Calculated properties

formula; case; method; remark; ¹¹⁵In nuclear quadrupole coupling constant (C_Q) [MHz]; EFG asymmetry parameter η
InGaZnO4 in a low-density amorphous state at 4.75 g/cm³; "In atom (bonded to 5 O; 3.57 Å from the defect) at an O vacancy (charge 0; the missing O was bonded to 2 In and 1 Ga; nearest metals Ga at 1.6 Å, In at 1.8 Å, In at 2.4 Å, Ga at 3.4 Å and In at 3.6 Å)"; DFT (r2SCAN); "such values missed their lab check, which had only other elements; a learned potential made the glass"; 75; 0.61